Crystal, Symmetry, Functional, Result
Cr₂ZrTe₄, No. 12, r2SCAN+rVV10, states at Fermi level with spin-orbit coupling 0.35 per eV per atom
Ba₂PdP₃, No. 14, r2SCAN+rVV10, mean Bader charge (Ba) 1.33 e; mean Bader charge (Pd) -0.48 e; mean Bader charge (P) -0.72 e
Rb₂SrPbF₆, No. 225, r2SCAN shifted to the HSE06 gap, onset of direct absorption at 10 per μm 6.04 eV; direct absorption at 589 nm 0.00 per μm; efficiency of an ideal solar cell 0.5 μm thick by direct absorption 0.0 %
V₅Cu, No. 65, r2SCAN, volume 13.2 Å³ per atom